Simulation summary

| Compound | Space group | Theory | Formation energy [eV/atom] |
|---|---|---|---|
| NaHgReO₄ | Cmcm, #63 | r2SCAN+rVV10 | -1.60 |
| PbCo(SeO4)2 | C2/m | r2SCAN+U | -1.06 |